Cu substituting for Al at the Σ5 (310)[001] symmetric tilt grain boundary in θ-CuAl2, with 1.1 solute atoms per square nanometre | r²SCAN + Landauer transport (remark: this method missed its lab check on pure metals' clean boundaries; may include another fault beside the boundary; may not be converged) | specific resistance added to the clean boundary's: 0.029 fΩ m² | specific resistance: 0.531 fΩ m² | mean electron reflection probability: 33.0 % | Landauer conductance per area: 0.6206 ×10¹⁵ S/m²
Ti at the Σ11 STGB (boundary plane (332), tilt axis [1-10]) in fcc Cu, replacing Cu, 3.34 solute atoms per nm² | LAK + Landauer transport (remark: the same calculation in r2SCAN missed its lab check on pure metals' clean boundaries; may not be converged) | specific resistance added to the clean boundary's: 0.232 fΩ m² | specific resistance: 0.419 fΩ m² | mean electron reflection probability: 31.9 % | Landauer conductance per area: 0.7630 ×10¹⁵ S/m²
O at the Σ9 (114)[1-10] symmetric tilt grain boundary in fcc Ir, substituting for Ir, 3.19 solute atoms per nm² | PBEsol with spin–orbit coupling + Landauer transport (remark: the same calculation in r2SCAN missed its lab check on pure metals' clean boundaries; a lower structure may exist; may not be converged) | specific resistance added to the clean boundary's: 0.154 fΩ m² | specific resistance: 0.739 fΩ m² | mean electron reflection probability: 59.0 % | Landauer conductance per area: 0.7988 ×10¹⁵ S/m²
Mg segregated to the Σ17 (530)[001] symmetrical tilt grain boundary in body-centered cubic Mo, replacing Mo, 1.15 solute atoms per nm² | LAK + Landauer transport (remark: the same calculation in r2SCAN missed its lab check on pure metals' clean boundaries; may not be converged) | specific resistance added to the clean boundary's: 0.065 fΩ m² | specific resistance: 1.00 fΩ m² | mean electron reflection probability: 53.6 % | Landauer conductance per area: 0.5355 ×10¹⁵ S/m²
N at the Σ9 (114)[1-10] symmetric tilt grain boundary in bcc W, interstitial, 4.69 solute atoms per nm² | LAK + Landauer transport (remark: the same calculation in r2SCAN missed its lab check on pure metals' clean boundaries; the solute changed the boundary's structure; the functionals differ widely on the added resistance; may not be converged) | specific resistance added to the clean boundary's: 0.31 fΩ m² | specific resistance: 1.85 fΩ m² | mean electron reflection probability: 58.6 % | Landauer conductance per area: 0.3166 ×10¹⁵ S/m²